r2SCAN ΔSCF on r2SCAN+rVV10 geometries run on amorphous InGaZnO₄ with 6.9 OH groups/nm², surface Ga atom (bonded to 3 O, and to O of the adsorbate; 1.3 Å below the adsorbate-free surface's top heavy atom) beside reacted hexafluoroacetylacetone (enol) (split into C5HF6O2 (on Ga) and H (on O)), surface concentration Γ = 0.86 nm⁻² (remark: its lab check passed, but had no case like this; one small patch, and a learned potential made the glass; the surface is metastable, as it has a lower form; its calibration, in a metal, may not carry over; other products may be lower) finished: gallium 2p3/2 ionisation energy referred to the adsorbate-free surface's vacuum level after calibration against a single measured line = 1122.64 eV
PBEsol ΔSCF on r2SCAN+rVV10 geometries run on bare (0001) surface of α-Al₂O₃, Ga atom (in CH3Ga; bonded to C, and to 3 O of the surface) of reacted GaMe3 (split into CH3Ga (on O) and 2 × CH3 (on Al)), surface concentration Γ = 0.73 nm⁻² (remark: its lab check passed, but had no case like this; its calibration, in a metal, may not carry over; other products may be lower) finished: gallium 2p3/2 ionisation energy referred to the adsorbate-free surface's vacuum level after calibration against a single measured line = 1122.76 eV
r2SCAN ΔSCF on r2SCAN+rVV10 geometries run on clean Ir(111) surface, Ga atom (bonded to 3 Cl, and to Ir of the surface) of intact adsorbed GaCl3, surface concentration Γ = 0.98 nm⁻² (remark: its lab check passed, but had no case like this; its calibration, in a metal, may not carry over; at best metastable, as a reacted form is lower) finished: binding energy of the Ga 2p3/2 photoemission line (zero at the Fermi level, calibrated using one measured line) = 1116.79 eV
HSE06 ΔSCF on r2SCAN+rVV10 geometries run on GaN(10-10), with one F on each top Ga and one H on each top N, surface Ga atom (bonded to F and 3 N; 1.6 Å below the surface's top heavy atom; one of 6 alike) (remark: its lab check passed, but had no case like this; its calibration, in a metal, may not carry over) finished: Ga 2p3/2 XPS binding energy on the vacuum scale with single-line experimental calibration = 1124.05 eV
PBEsol ΔSCF on r2SCAN+rVV10 geometries run on GaAs(100)-(2×2), ending in As-S pairs, surface Ga atom (bonded to 3 As and S; 1.5 Å below the surface's top heavy atom; one of 8 alike) (remark: its lab check passed, but had no case like this; its calibration, in a metal, may not carry over) finished: Ga 2p3/2 XPS binding energy on the vacuum scale with single-line experimental calibration = 1122.02 eV
PBEsol ΔSCF on r2SCAN+rVV10 geometries run on clean β-Ga₂O₃(010) surface, surface Ga atom (bonded to 3 O, and to Cl of the adsorbate; 0.1 Å above the adsorbate-free surface's top heavy atom) beside the adsorbed product of the step MoO2Cl2 → MoO2Cl* + Cl*, surface concentration Γ = 0.73 nm⁻² (remark: its lab check passed, but had no case like this; the surface is metastable, as it has a lower form; its calibration, in a metal, may not carry over; the product may have lower forms) finished: gallium 2p3/2 ionisation energy referred to the adsorbate-free surface's vacuum level after calibration against a single measured line = 1123.01 eV
PBEsol ΔSCF on r2SCAN+rVV10 geometries run on bare (1̄11) surface of monoclinic HfO₂, Ga atom (bonded to 3 C, and to O of the surface) of intact adsorbed GaMe3, surface concentration Γ = 0.76 nm⁻² (remark: its lab check passed, but had no case like this; its calibration, in a metal, may not carry over) finished: gallium 2p3/2 ionisation energy referred to the adsorbate-free surface's vacuum level after calibration against a single measured line = 1121.25 eV
r2SCAN ΔSCF on r2SCAN+rVV10 geometries run on β-Si₃N₄(0001) surface with 6.0 NH₂ and 6.0 NH groups per nm², Ga atom (bonded to 3 C, and to N of the surface) of intact adsorbed GaEt3, surface concentration Γ = 0.67 nm⁻² (remark: its lab check passed, but had no case like this; its calibration, in a metal, may not carry over) finished: gallium 2p3/2 ionisation energy referred to the adsorbate-free surface's vacuum level after calibration against a single measured line = 1119.83 eV
PBEsol ΔSCF on r2SCAN+rVV10 geometries run on bare Si(100) p(2×2) surface with tilted dimers, Ga atom (in C2H6Ga; bonded to 2 C, and to Si of the surface) of reacted GaMe3 (split into C2H6Ga (on Si) and CH3 (on Si)), surface concentration Γ = 0.85 nm⁻² (remark: its lab check passed, but had no case like this; its calibration, in a metal, may not carry over; other products may be lower) finished: gallium 2p3/2 ionisation energy referred to the adsorbate-free surface's vacuum level after calibration against a single measured line = 1121.94 eV
PBEsol ΔSCF on r2SCAN+rVV10 geometries run on clean Ru(0001) surface, Ga atom (bonded to 3 Cl, and to 3 Ru of the surface) of intact adsorbed GaCl3, surface concentration Γ = 0.99 nm⁻² (remark: its lab check passed, but had no case like this; its calibration, in a metal, may not carry over; at best metastable, as a reacted form is lower) finished: binding energy of the Ga 2p3/2 photoemission line (zero at the Fermi level, calibrated using one measured line) = 1117.23 eV
r2SCAN ΔSCF on r2SCAN+rVV10 geometries run on alpha-quartz SiO₂(0001) bearing 9.7 geminal silanol groups per square nanometer, Ga atom (bonded to 3 C, and to O of the surface) of intact adsorbed GaMe3, surface concentration Γ = 0.70 nm⁻² (remark: its lab check passed, but had no case like this; its calibration, in a metal, may not carry over) finished: gallium 2p3/2 ionisation energy referred to the adsorbate-free surface's vacuum level after calibration against a single measured line = 1122.01 eV
r2SCAN ΔSCF on r2SCAN+rVV10 geometries run on clean Co(0001) surface, Ga atom (in C4H10Ga; bonded to 2 C, and to 3 Co of the surface) of reacted GaEt3 (split into C4H10Ga (on Co) and C2H5 (on Co)), surface concentration Γ = 1.19 nm⁻² (remark: its lab check passed, but had no case like this; its calibration, in a metal, may not carry over; other products may be lower) finished: binding energy of the Ga 2p3/2 photoemission line (zero at the Fermi level, calibrated using one measured line) = 1116.02 eV
HSE06 ΔSCF on r2SCAN+rVV10 geometries run on clean GaP(110) (remark: its calibration, in a metal, may not carry over) finished: E_B(Ga 2p3/2) (interior site ~4 Å deep, E_vac = 0, calibrated to one experimental line) = 1122.05 eV
RPBE ΔSCF on r2SCAN+rVV10 geometries run on bare NiSi(010), in the setting Pnma, whose b is the shortest axis, Ga atom (bonded to 3 C, and to 2 Ni of the surface) of intact adsorbed GaEt3, coverage 0.89 per nm² (remark: its lab check passed, but had no case like this; the thin slab distorts; the surface is metastable, as it has a lower form; partly dissociated, with a bond stretched by over 18%; its calibration, in a metal, may not carry over; at best metastable, as a reacted form is lower) finished: binding energy of the Ga 2p3/2 photoemission line (zero at the Fermi level, calibrated using one measured line) = 1116.16 eV
r2SCAN ΔSCF on r2SCAN+rVV10 geometries run on clean Mo(110) surface, Ga atom (in C2H6Ga; bonded to 2 C, and to 4 Mo of the surface) of the adsorbed product of the step GaMe3 → GaMe2* + Me*, surface concentration Γ = 0.89 nm⁻² (remark: its lab check passed, but had no case like this; its calibration, in a metal, may not carry over; the product may have lower forms) finished: binding energy of the Ga 2p3/2 photoemission line (zero at the Fermi level, calibrated using one measured line) = 1116.05 eV